1. cubic HfTa3C4 in Pm-3m, #221: Eliashberg theory (on r²SCAN's linear response, with PBEsol's spin-orbit correction) Sommerfeld coefficient γ (r2SCAN, SOC-corrected where applicable) 9.66 mJ/(mol K²), anisotropic Eliashberg T_c (r2SCAN, with any spin-orbit correction) 9.1 K, total EPC strength 0.84, isotropic Eliashberg T_c 8.6 K, superconducting gap variation across the Fermi surface (r2SCAN, SOC-corrected where applicable) 41 %, defect-free London length λ_L calculated with r2SCAN, including the spin-orbit correction if any 37 nm
2. orthorhombic CaTh2Bi3 in Immm, #71: Eliashberg theory (on r²SCAN's linear response, with PBEsol's spin-orbit correction) Sommerfeld coefficient γ (r2SCAN, SOC-corrected where applicable) 8.19 mJ/(mol K²), anisotropic Eliashberg T_c (r2SCAN, with any spin-orbit correction) 0.0 K, total EPC strength 0.27, r2SCAN-based isotropic Migdal–Eliashberg critical temperature corrected for spin-orbit interaction where applicable 0.0 K, λ⟨ω²⟩ (r2SCAN, with any SOC correction) 30 meV², Allen-Dynes logarithmic average frequency ω_ln (r2SCAN, any SOC correction included) 8.9 meV